| compound | system | functional | remark | result |
|---|---|---|---|---|
| amorphous InGaZnO4 quenched at 3 K/ps | Ga atom (bonded to 4 O; 2.80 Å from the defect) at interstitial H (charge -1; as H on metal; nearest metals Zn at 1.6 Å, Zn at 1.8 Å, Ga at 2.8 Å, Ga at 3.0 Å and In at 3.1 Å) | DFT-r2SCAN | such values missed their lab check; a learned potential made the glass; usually not the lowest form at this charge | ⁷¹Ga QCC (C_Q) 26.9 MHz; electric-field-gradient (EFG) asymmetry η 0.73 |
| non-crystalline Ga2O3 | Ga atom (bonded to 5 O; 3.47 Å from the defect) at an O vacancy (charge +2; the missing O was bonded to 3 Ga; nearest metals Ga at 1.7 Å, Ga at 2.0 Å, Ga at 2.0 Å, Ga at 3.0 Å and Ga at 3.5 Å) | HSE06 on r²SCAN geometries | such values missed their lab check; a learned potential made the glass; includes a lasting rearrangement of the glass | ⁷¹Ga QCC (C_Q) -21.2 MHz |
| amorphous In-Ga-O with In:Ga = 1:2 | Ga atom (bonded to 5 O; 3.28 Å from the defect) at interstitial H (charge +1; as a hydroxyl; nearest metals Ga at 2.4 Å, Ga at 2.4 Å, Ga at 2.7 Å, Ga at 2.8 Å and Ga at 3.0 Å) | LAK on r²SCAN geometries | such values missed their lab check; a learned potential made the glass; includes a lasting rearrangement of the glass | ⁷¹Ga QCC (C_Q) -13.8 MHz |
| amorphous indium gallium zinc oxide with an atomic ratio of In:Ga:Zn = 1:3:2 | Ga atom (bonded to 4 O; 2.47 Å from the defect) at interstitial H (charge +1; as a hydroxyl; nearest metals Ga at 2.5 Å, Zn at 2.6 Å, Zn at 2.6 Å, Zn at 2.7 Å and Zn at 2.7 Å) | DFT-r2SCAN | such values missed their lab check; a learned potential made the glass | ⁷¹Ga QCC (C_Q) 20.6 MHz; electric-field-gradient (EFG) asymmetry η 0.42 |